Q: What does AM05 give for substitutional tellurium on the phosphorus site (TeP) in Ga₃N₂P (space group Imm2) (substituted fraction x = 1/5)?
A: The theoretical energy separation between the highest filled and lowest empty states is 0.000 eV.